Relaxed structures from a DFT study of SiH4 adsorbed on Si-terminated TaSi2(10-12) precovered with 7.9 Br per nm²

They can include metastable forms and reference structures, such as a clean host or a free molecule. Learned potentials proposed many of the starting structures, and made any amorphous part.

A slab (Br12H4Si61Ta27), relaxed in rev-vdW-DF2 with the first 45 atoms held:
104
Lattice="14.3049 0 0 -4.6427 10.6756 0 0 0 27.5" pbc="T T F"
Si 10.787 1.638 6
Si 6.519 2.264 6.038
Si -0.298 5.197 6
Si 9.74 5.822 6.038
Si 2.923 8.755 6
Si -1.344 9.381 6.038
Si 13.721 0.529 6.488
Si 2.636 4.087 6.488
Si 5.857 7.646 6.488
Ta 8.317 0.564 6.88
Si 4.068 1.101 6.86
Ta 11.538 4.123 6.88
Si 7.289 4.66 6.86
Ta 0.454 7.681 6.88
Si 10.509 8.218 6.86
Ta 0.257 3.004 7.31
Ta 3.478 6.563 7.31
Ta 6.698 10.121 7.31
Ta 1.67 0.107 7.74
Ta 4.891 3.665 7.74
Ta 8.112 7.224 7.74
Si 9.069 3.049 7.759
Si -2.015 6.607 7.759
Si 1.205 10.166 7.759
Si 12.182 1.921 8.132
Si 1.098 5.48 8.132
Si 4.319 9.038 8.132
Si 6.761 2.045 8.581
Si 2.493 2.671 8.62
Si 9.981 5.604 8.581
Si 5.714 6.229 8.62
Si -1.103 9.162 8.581
Si 8.935 9.788 8.62
Si 9.695 0.936 9.069
Si -1.389 4.494 9.069
Si 1.831 8.053 9.069
Si 0.042 1.508 9.442
Si 3.263 5.067 9.442
Si 6.483 8.625 9.442
Ta 4.291 0.971 9.461
Ta 7.512 4.53 9.461
Ta 10.733 8.088 9.461
Ta 10.536 3.411 9.891
Ta -0.548 6.97 9.891
Ta 2.672 10.528 9.891
Ta 11.949 0.525 10.277
Si 5.06 3.455 10.317
Ta 0.854 4.089 10.313
Si 8.26 6.986 10.312
Ta 4.101 7.621 10.342
Si -2.768 10.6 10.341
Si 8.19 2.327 10.703
Si 11.334 5.859 10.659
Si 0.285 9.43 10.704
Si 2.702 2.441 11.128
Si 4.939 10.225 11.133
Si 12.802 3.108 11.159
Si 1.73 6.698 11.214
Si 9.129 9.573 11.193
Si 5.89 5.992 11.316
Si 5.695 1.334 11.716
Si -2.185 8.534 11.739
Si 8.874 4.908 11.823
Ta 6.766 8.556 11.946
Ta 0.276 1.45 12.027
Ta 3.493 4.899 11.984
Si -0.894 5.438 12.025
Si 2.448 8.999 12.063
Si 10.393 1.923 12.182
Ta 9.783 7.364 12.339
Ta 6.556 3.728 12.432
Ta 3.286 0.28 12.581
Ta 7.992 0.804 12.798
Ta 11.151 4.446 12.833
Si 12.223 0.307 12.856
Ta 0.055 7.944 12.892
Si 1.147 5.149 12.99
Si 4.475 8.121 12.972
Si -3.746 9.92 13.125
Si 4.178 2.72 13.196
Si 7.438 6.355 13.263
Si 0.995 10.27 13.486
Si -2.223 6.762 13.558
Si 12.78 2.565 13.717
Si 1.782 2.936 13.739
Si 8.879 3.126 13.719
Si 5.46 10.21 13.839
Br 3.919 6.288 14.347
Br 9.73 8.626 14.86
Br 5.597 3.345 15.009
Br -1.643 10.569 15.208
Br 6.938 0.22 15.285
Br 0.65 7.507 15.339
Br 11.6 5.411 15.441
Br 7.383 6.298 15.54
Br 12.895 1.996 15.922
Br 9.065 3.014 15.999
Br 1.933 3.308 15.987
Br 5.792 9.754 16.039
H -3.969 10.405 17.758
H 8.748 8.578 18
Si 9.278 9.822 18.632
H 12.811 0.126 18.797
H 9.856 9.489 19.964

A slab (Br12H4Si61Ta27), relaxed in rev-vdW-DF2 with the first 45 atoms held:
104
Lattice="14.3049 0 0 -4.6427 10.6756 0 0 0 27.5" pbc="T T F"
Si 10.787 1.638 6
Si 6.519 2.264 6.038
Si -0.298 5.197 6
Si 9.74 5.822 6.038
Si 2.923 8.755 6
Si -1.344 9.381 6.038
Si 13.721 0.529 6.488
Si 2.636 4.087 6.488
Si 5.857 7.646 6.488
Ta 8.317 0.564 6.88
Si 4.068 1.101 6.86
Ta 11.538 4.123 6.88
Si 7.289 4.66 6.86
Ta 0.454 7.681 6.88
Si 10.509 8.218 6.86
Ta 0.257 3.004 7.31
Ta 3.478 6.563 7.31
Ta 6.698 10.121 7.31
Ta 1.67 0.107 7.74
Ta 4.891 3.665 7.74
Ta 8.112 7.224 7.74
Si 9.069 3.049 7.759
Si -2.015 6.607 7.759
Si 1.205 10.166 7.759
Si 12.182 1.921 8.132
Si 1.098 5.48 8.132
Si 4.319 9.038 8.132
Si 6.761 2.045 8.581
Si 2.493 2.671 8.62
Si 9.981 5.604 8.581
Si 5.714 6.229 8.62
Si -1.103 9.162 8.581
Si 8.935 9.788 8.62
Si 9.695 0.936 9.069
Si -1.389 4.494 9.069
Si 1.831 8.053 9.069
Si 0.042 1.508 9.442
Si 3.263 5.067 9.442
Si 6.483 8.625 9.442
Ta 4.291 0.971 9.461
Ta 7.512 4.53 9.461
Ta 10.733 8.088 9.461
Ta 10.536 3.411 9.891
Ta -0.548 6.97 9.891
Ta 2.672 10.528 9.891
Ta 11.937 0.531 10.312
Si 5.041 3.442 10.317
Ta 0.877 4.062 10.335
Si 8.313 7.015 10.348
Ta 4.087 7.635 10.272
Si -2.818 10.571 10.305
Si 8.109 2.324 10.676
Si 11.355 5.874 10.7
Si 0.319 9.43 10.694
Si 1.717 6.652 11.126
Si 9.13 9.544 11.132
Si 12.813 3.121 11.198
Si 5.921 6.008 11.204
Si 4.942 10.224 11.158
Si 2.66 2.448 11.307
Si 5.64 1.35 11.749
Si -2.169 8.452 11.704
Si 8.875 4.906 11.832
Ta 3.545 4.991 11.945
Ta 0.263 1.323 11.983
Si -0.777 5.43 12.044
Ta 6.714 8.559 12.03
Si 10.162 1.904 12.06
Si 2.545 9.004 12.135
Ta 3.287 0.189 12.421
Ta 6.527 3.788 12.394
Ta 9.74 7.365 12.558
Ta 7.885 0.825 12.791
Si 4.37 7.458 12.849
Ta 0.129 7.889 12.803
Ta 11.168 4.38 12.86
Si 12.214 1.601 12.993
Si 1.252 4.593 12.981
Si 7.338 6.373 13.167
Si -3.704 9.807 13.198
Si 4.179 2.773 13.278
Si -2.224 6.722 13.471
Si 0.921 10.226 13.492
Si 8.799 3.09 13.73
Si 4.983 9.775 13.734
Si 8.201 10.07 13.734
Si 2.268 6.678 13.84
Br 0.727 2.698 14.303
Br 6.262 5.162 14.83
Br -2.262 10.472 15.017
Br 11.985 3.99 15.228
Br 9.318 6.871 15.164
Br 6.716 0.439 15.277
Br -0.916 7.351 15.289
Br 4.014 2.81 15.569
Br 5.092 9.13 15.928
Br 8.831 3.045 16.018
Br 8.412 10.404 15.985
Br 2.573 6.306 16.06
H 0.337 4.162 17.381
H 1.265 1.926 17.607
Si 0.382 2.946 18.242
H -0.993 2.389 18.39
H 0.926 3.306 19.581

A slab (Br12H4Si61Ta27), relaxed in rev-vdW-DF2 with the first 45 atoms held:
104
Lattice="14.3049 0 0 -4.6427 10.6756 0 0 0 27.5" pbc="T T F"
Si 10.787 1.638 6
Si 6.519 2.264 6.038
Si -0.298 5.197 6
Si 9.74 5.822 6.038
Si 2.923 8.755 6
Si -1.344 9.381 6.038
Si 13.721 0.529 6.488
Si 2.636 4.087 6.488
Si 5.857 7.646 6.488
Ta 8.317 0.564 6.88
Si 4.068 1.101 6.86
Ta 11.538 4.123 6.88
Si 7.289 4.66 6.86
Ta 0.454 7.681 6.88
Si 10.509 8.218 6.86
Ta 0.257 3.004 7.31
Ta 3.478 6.563 7.31
Ta 6.698 10.121 7.31
Ta 1.67 0.107 7.74
Ta 4.891 3.665 7.74
Ta 8.112 7.224 7.74
Si 9.069 3.049 7.759
Si -2.015 6.607 7.759
Si 1.205 10.166 7.759
Si 12.182 1.921 8.132
Si 1.098 5.48 8.132
Si 4.319 9.038 8.132
Si 6.761 2.045 8.581
Si 2.493 2.671 8.62
Si 9.981 5.604 8.581
Si 5.714 6.229 8.62
Si -1.103 9.162 8.581
Si 8.935 9.788 8.62
Si 9.695 0.936 9.069
Si -1.389 4.494 9.069
Si 1.831 8.053 9.069
Si 0.042 1.508 9.442
Si 3.263 5.067 9.442
Si 6.483 8.625 9.442
Ta 4.291 0.971 9.461
Ta 7.512 4.53 9.461
Ta 10.733 8.088 9.461
Ta 10.536 3.411 9.891
Ta -0.548 6.97 9.891
Ta 2.672 10.528 9.891
Ta 11.947 0.508 10.288
Si 5.073 3.451 10.329
Ta 0.862 4.075 10.313
Si 8.279 6.986 10.296
Ta 4.074 7.622 10.308
Si -2.851 10.575 10.33
Si 8.19 2.311 10.699
Si 11.401 5.861 10.684
Si 0.271 9.434 10.701
Si 5.914 5.967 11.105
Si 2.729 2.494 11.167
Si 12.797 3.073 11.153
Si 4.93 10.216 11.192
Si 9.08 9.549 11.297
Si 1.708 6.64 11.353
Si 5.686 1.345 11.707
Si 8.928 4.868 11.699
Si -2.17 8.456 11.655
Ta 3.557 4.966 11.996
Ta 6.718 8.45 11.958
Ta 0.296 1.406 12.128
Si 2.384 9.035 12.066
Si 10.392 1.889 12.189
Si -0.742 5.533 12.156
Ta 3.276 0.235 12.404
Ta 6.592 3.758 12.441
Ta 9.749 7.286 12.388
Ta 7.931 0.865 12.813
Ta 11.196 4.405 12.811
Si 12.097 0.121 12.925
Ta 0.021 8.049 12.874
Si 0.827 3.924 12.967
Si 4.174 2.778 13.173
Si 7.359 6.191 13.15
Si 4.472 8.931 13.17
Si -3.763 9.685 13.291
Si 4.999 6.597 13.608
Si -2.309 6.806 13.593
Si 12.614 2.331 13.708
Si 8.918 3.174 13.684
Si 0.927 10.382 13.682
H 0.202 1.194 13.933
Si 1.911 1.631 14.161
H 3.063 0.387 14.262
Si 2.395 5.128 14.275
H 2.986 2.817 14.377
Br 1.604 7.23 14.928
Br 5.742 3.123 14.968
Br 8.762 6.689 14.957
Br 4.392 10.442 15.048
Br -1.429 8.304 15.205
Br 11.815 5.119 15.363
Br 9.861 9.762 15.508
H 1.626 1.555 15.617
Br 5.162 6.764 15.915
Br 12.76 2.039 15.979
Br 8.975 3.127 15.983
Br 0.941 10.557 16.003
Br 2.495 4.352 16.409

A slab (Br12H4Si61Ta27), relaxed in rev-vdW-DF2 with the first 45 atoms held:
104
Lattice="14.3049 0 0 -4.6427 10.6756 0 0 0 27.5" pbc="T T F"
Si 10.787 1.638 6
Si 6.519 2.264 6.038
Si -0.298 5.197 6
Si 9.74 5.822 6.038
Si 2.923 8.755 6
Si -1.344 9.381 6.038
Si 13.721 0.529 6.488
Si 2.636 4.087 6.488
Si 5.857 7.646 6.488
Ta 8.317 0.564 6.88
Si 4.068 1.101 6.86
Ta 11.538 4.123 6.88
Si 7.289 4.66 6.86
Ta 0.454 7.681 6.88
Si 10.509 8.218 6.86
Ta 0.257 3.004 7.31
Ta 3.478 6.563 7.31
Ta 6.698 10.121 7.31
Ta 1.67 0.107 7.74
Ta 4.891 3.665 7.74
Ta 8.112 7.224 7.74
Si 9.069 3.049 7.759
Si -2.015 6.607 7.759
Si 1.205 10.166 7.759
Si 12.182 1.921 8.132
Si 1.098 5.48 8.132
Si 4.319 9.038 8.132
Si 6.761 2.045 8.581
Si 2.493 2.671 8.62
Si 9.981 5.604 8.581
Si 5.714 6.229 8.62
Si -1.103 9.162 8.581
Si 8.935 9.788 8.62
Si 9.695 0.936 9.069
Si -1.389 4.494 9.069
Si 1.831 8.053 9.069
Si 0.042 1.508 9.442
Si 3.263 5.067 9.442
Si 6.483 8.625 9.442
Ta 4.291 0.971 9.461
Ta 7.512 4.53 9.461
Ta 10.733 8.088 9.461
Ta 10.536 3.411 9.891
Ta -0.548 6.97 9.891
Ta 2.672 10.528 9.891
Ta 11.95 0.518 10.271
Si 5.045 3.454 10.305
Ta 0.853 4.09 10.312
Si 8.262 7.001 10.317
Ta 4.098 7.62 10.335
Si -2.774 10.573 10.347
Si 8.182 2.313 10.693
Si 11.331 5.882 10.676
Si 0.272 9.433 10.699
Si 2.688 2.428 11.132
Si 4.938 10.21 11.126
Si 12.806 3.106 11.158
Si 1.728 6.679 11.199
Si 9.143 9.568 11.207
Si 5.88 6.006 11.306
Si 5.696 1.335 11.702
Si 8.861 4.908 11.749
Si -2.21 8.466 11.831
Ta 6.766 8.549 11.945
Ta 0.272 1.44 12.03
Ta 3.484 4.882 11.985
Si 2.444 8.989 12.045
Si 10.409 1.888 12.134
Si -0.922 5.463 12.06
Ta 6.508 3.748 12.42
Ta 9.747 7.347 12.394
Ta 3.303 0.247 12.548
Si 12.231 0.341 12.849
Ta 7.992 0.773 12.803
Ta 11.106 4.383 12.79
Ta 0.083 7.94 12.861
Si 1.129 5.158 12.995
Si 4.473 8.144 12.979
Si 4.159 2.687 13.198
Si -3.741 9.934 13.176
Si 7.398 6.328 13.277
Si 8.785 3.109 13.492
Si 0.997 10.283 13.47
Si 12.846 2.658 13.733
Si 1.757 2.951 13.735
Si -2.287 6.65 13.728
Si 5.484 10.231 13.839
Br 3.945 6.26 14.312
Br 9.458 8.715 14.82
Br 5.603 3.355 15.015
Br -1.799 10.403 15.149
Br 0.898 7.553 15.232
Br 6.946 0.239 15.288
Br 9.938 3.997 15.277
Br 7.241 6.365 15.569
Br 12.948 2.002 15.925
Br 1.969 3.264 15.989
Br -2.262 6.609 16.016
Br 5.784 9.845 16.058
H 8.788 10.122 17.952
H -3.167 9.501 18.083
H 9.413 7.786 18.195
Si 9.767 9.185 18.574
H 9.719 9.326 20.056

A slab (Br12H4Si61Ta27), relaxed in rev-vdW-DF2 with the first 45 atoms held:
104
Lattice="14.3049 0 0 -4.6427 10.6756 0 0 0 27.5" pbc="T T F"
Si 10.787 1.638 6
Si 6.519 2.264 6.038
Si -0.298 5.197 6
Si 9.74 5.822 6.038
Si 2.923 8.755 6
Si -1.344 9.381 6.038
Si 13.721 0.529 6.488
Si 2.636 4.087 6.488
Si 5.857 7.646 6.488
Ta 8.317 0.564 6.88
Si 4.068 1.101 6.86
Ta 11.538 4.123 6.88
Si 7.289 4.66 6.86
Ta 0.454 7.681 6.88
Si 10.509 8.218 6.86
Ta 0.257 3.004 7.31
Ta 3.478 6.563 7.31
Ta 6.698 10.121 7.31
Ta 1.67 0.107 7.74
Ta 4.891 3.665 7.74
Ta 8.112 7.224 7.74
Si 9.069 3.049 7.759
Si -2.015 6.607 7.759
Si 1.205 10.166 7.759
Si 12.182 1.921 8.132
Si 1.098 5.48 8.132
Si 4.319 9.038 8.132
Si 6.761 2.045 8.581
Si 2.493 2.671 8.62
Si 9.981 5.604 8.581
Si 5.714 6.229 8.62
Si -1.103 9.162 8.581
Si 8.935 9.788 8.62
Si 9.695 0.936 9.069
Si -1.389 4.494 9.069
Si 1.831 8.053 9.069
Si 0.042 1.508 9.442
Si 3.263 5.067 9.442
Si 6.483 8.625 9.442
Ta 4.291 0.971 9.461
Ta 7.512 4.53 9.461
Ta 10.733 8.088 9.461
Ta 10.536 3.411 9.891
Ta -0.548 6.97 9.891
Ta 2.672 10.528 9.891
Ta 11.933 0.512 10.297
Si 5.047 3.437 10.312
Ta 0.85 4.064 10.295
Si 8.235 7.007 10.327
Ta 4.082 7.613 10.329
Si -2.786 10.568 10.325
Si 8.183 2.293 10.7
Si 11.349 5.878 10.688
Si 0.291 9.436 10.686
Si 2.68 2.418 11.12
Si 9.194 9.633 11.139
Si 4.938 10.183 11.143
Si 12.82 3.097 11.165
Si 1.71 6.656 11.216
Si 5.879 5.984 11.302
Si 5.691 1.321 11.716
Si 8.933 4.879 11.673
Si -2.198 8.458 11.726
Ta 0.299 1.436 11.972
Ta 3.457 4.872 12.004
Si -0.879 5.466 12.074
Si 2.392 9.059 12.149
Si 10.379 1.91 12.166
Ta 6.84 8.534 12.159
Ta 6.528 3.727 12.418
Ta 9.73 7.364 12.393
Ta 3.356 0.2 12.451
Ta 11.154 4.384 12.794
Ta 0.031 7.967 12.802
Si 12.178 0.38 12.892
Ta 7.982 0.847 12.88
Si 4.419 8.04 12.92
Si 4.106 2.627 13.18
Si 1.137 5.352 13.176
Si -3.696 9.904 13.177
Si 7.441 6.12 13.319
Si 8.799 3.21 13.546
Si 1.646 3.043 13.627
Si 12.873 2.598 13.748
Si -2.342 6.726 13.697
Si 0.996 10.298 13.739
Si 5.358 10.14 13.829
H 6.851 8.191 13.961
H 9.52 7.332 14.229
Si 8.525 8.788 14.184
Br 4.062 6.182 14.314
H 9.38 10.168 14.325
Br 5.519 3.192 14.973
Br -2.188 10.232 14.99
Br 0.889 6.83 15.08
Br 10.07 4.192 15.236
Br 8.209 1.358 15.48
Br 7.243 6.088 15.644
H 8.379 8.695 15.657
Br 1.93 3.181 15.909
Br 12.895 1.932 15.957
Br -2.434 6.919 16.004
Br 5.623 9.485 16.021
Br 0.969 10.114 16.033

A slab (Br12H4Si61Ta27), relaxed in rev-vdW-DF2 with the first 45 atoms held:
104
Lattice="14.3049 0 0 -4.6427 10.6756 0 0 0 27.5" pbc="T T F"
Si 10.787 1.638 6
Si 6.519 2.264 6.038
Si -0.298 5.197 6
Si 9.74 5.822 6.038
Si 2.923 8.755 6
Si -1.344 9.381 6.038
Si 13.721 0.529 6.488
Si 2.636 4.087 6.488
Si 5.857 7.646 6.488
Ta 8.317 0.564 6.88
Si 4.068 1.101 6.86
Ta 11.538 4.123 6.88
Si 7.289 4.66 6.86
Ta 0.454 7.681 6.88
Si 10.509 8.218 6.86
Ta 0.257 3.004 7.31
Ta 3.478 6.563 7.31
Ta 6.698 10.121 7.31
Ta 1.67 0.107 7.74
Ta 4.891 3.665 7.74
Ta 8.112 7.224 7.74
Si 9.069 3.049 7.759
Si -2.015 6.607 7.759
Si 1.205 10.166 7.759
Si 12.182 1.921 8.132
Si 1.098 5.48 8.132
Si 4.319 9.038 8.132
Si 6.761 2.045 8.581
Si 2.493 2.671 8.62
Si 9.981 5.604 8.581
Si 5.714 6.229 8.62
Si -1.103 9.162 8.581
Si 8.935 9.788 8.62
Si 9.695 0.936 9.069
Si -1.389 4.494 9.069
Si 1.831 8.053 9.069
Si 0.042 1.508 9.442
Si 3.263 5.067 9.442
Si 6.483 8.625 9.442
Ta 4.291 0.971 9.461
Ta 7.512 4.53 9.461
Ta 10.733 8.088 9.461
Ta 10.536 3.411 9.891
Ta -0.548 6.97 9.891
Ta 2.672 10.528 9.891
Ta 11.957 0.511 10.269
Si 5.038 3.486 10.326
Ta 0.869 4.087 10.301
Si 8.258 7.006 10.322
Ta 4.089 7.639 10.329
Si -2.787 10.572 10.321
Si 8.183 2.311 10.694
Si 11.386 5.869 10.695
Si 0.271 9.439 10.688
Si 4.944 10.25 11.117
Si 2.696 2.449 11.216
Si 1.691 6.621 11.227
Si 9.15 9.548 11.181
Si 12.777 3.092 11.255
Si 5.859 6.047 11.362
Si 5.707 1.393 11.719
Si 8.864 4.9 11.746
Si -2.197 8.428 11.721
Ta 6.784 8.6 11.936
Ta 0.285 1.408 11.978
Ta 3.45 4.922 11.973
Si 2.423 8.953 12.015
Si 10.45 1.935 12.113
Si -0.769 5.444 12.161
Ta 3.362 0.186 12.448
Ta 9.775 7.336 12.386
Ta 6.494 3.764 12.477
Si 12.244 0.45 12.844
Ta 8.036 0.772 12.817
Ta 11.109 4.444 12.84
Si 1.081 3.963 12.913
Ta 0.021 8.029 12.903
Si 4.508 8.597 13.018
Si -3.661 9.906 13.056
Si 4.014 2.74 13.281
Si 7.404 6.443 13.264
Si 1.099 10.32 13.425
Si 8.813 3.102 13.48
Si -2.237 6.699 13.729
Si 1.299 6.064 14.018
Si 5.618 10.556 13.979
H 3.12 0.468 14.269
Si -0.163 1.931 14.323
Br 3.813 6.353 14.287
Br 9.536 8.753 14.744
H -0.062 8.186 14.764
Si -1.06 9.608 14.842
Br 12.491 3.364 15.03
Br 6.239 3.729 15.049
Br 9.575 4.408 15.228
Br 6.977 0.325 15.288
Br 3.177 2.802 15.445
Br 6.97 6.899 15.494
H -2.311 9.213 15.519
H -0.231 10.198 15.934
Br -2.303 6.613 16.063
Br 5.987 10.485 16.211
Br 1.116 5.614 16.251
Br 0.27 1.113 16.372

A slab (Br12Si60Ta27), relaxed in rev-vdW-DF2 with the first 45 atoms held:
99
Lattice="14.3049 0 0 -4.6427 10.6756 0 0 0 27.5" pbc="T T F"
Si 10.787 1.638 6
Si 6.519 2.264 6.038
Si -0.298 5.197 6
Si 9.74 5.822 6.038
Si 2.923 8.755 6
Si -1.344 9.381 6.038
Si 13.721 0.529 6.488
Si 2.636 4.087 6.488
Si 5.857 7.646 6.488
Ta 8.317 0.564 6.88
Si 4.068 1.101 6.86
Ta 11.538 4.123 6.88
Si 7.289 4.66 6.86
Ta 0.454 7.681 6.88
Si 10.509 8.218 6.86
Ta 0.257 3.004 7.31
Ta 3.478 6.563 7.31
Ta 6.698 10.121 7.31
Ta 1.67 0.107 7.74
Ta 4.891 3.665 7.74
Ta 8.112 7.224 7.74
Si 9.069 3.049 7.759
Si -2.015 6.607 7.759
Si 1.205 10.166 7.759
Si 12.182 1.921 8.132
Si 1.098 5.48 8.132
Si 4.319 9.038 8.132
Si 6.761 2.045 8.581
Si 2.493 2.671 8.62
Si 9.981 5.604 8.581
Si 5.714 6.229 8.62
Si -1.103 9.162 8.581
Si 8.935 9.788 8.62
Si 9.695 0.936 9.069
Si -1.389 4.494 9.069
Si 1.831 8.053 9.069
Si 0.042 1.508 9.442
Si 3.263 5.067 9.442
Si 6.483 8.625 9.442
Ta 4.291 0.971 9.461
Ta 7.512 4.53 9.461
Ta 10.733 8.088 9.461
Ta 10.536 3.411 9.891
Ta -0.548 6.97 9.891
Ta 2.672 10.528 9.891
Ta 11.937 0.53 10.312
Si 5.042 3.442 10.317
Ta 0.877 4.061 10.335
Si 8.312 7.015 10.348
Ta 4.086 7.635 10.271
Si -2.818 10.571 10.305
Si 8.109 2.324 10.676
Si 11.356 5.874 10.7
Si 0.319 9.43 10.693
Si 1.717 6.651 11.126
Si 9.13 9.544 11.132
Si 12.812 3.121 11.199
Si 5.92 6.008 11.205
Si 4.942 10.224 11.158
Si 2.661 2.447 11.306
Si 5.64 1.349 11.749
Si -2.169 8.452 11.704
Si 8.876 4.906 11.832
Ta 3.545 4.99 11.945
Ta 0.264 1.324 11.984
Si -0.776 5.43 12.046
Ta 6.713 8.559 12.03
Si 10.162 1.904 12.06
Si 2.545 9.004 12.135
Ta 3.287 0.189 12.42
Ta 6.528 3.788 12.394
Ta 9.739 7.365 12.558
Ta 7.885 0.825 12.791
Si 4.367 7.456 12.85
Ta 0.128 7.89 12.801
Ta 11.169 4.381 12.861
Si 12.214 1.598 12.992
Si 1.252 4.582 12.978
Si 7.337 6.372 13.167
Si -3.703 9.807 13.197
Si 4.179 2.772 13.277
Si -2.224 6.723 13.47
Si 0.922 10.226 13.491
Si 8.799 3.09 13.729
Si 4.98 9.771 13.734
Si 8.202 10.067 13.736
Si 2.261 6.671 13.837
Br 0.726 2.7 14.312
Br 6.261 5.162 14.829
Br -2.261 10.471 15.016
Br 11.986 3.995 15.23
Br 9.317 6.867 15.162
Br 6.717 0.437 15.277
Br -0.917 7.356 15.286
Br 4.021 2.807 15.568
Br 5.085 9.118 15.926
Br 8.831 3.044 16.017
Br 8.408 10.395 15.987
Br 2.558 6.286 16.057
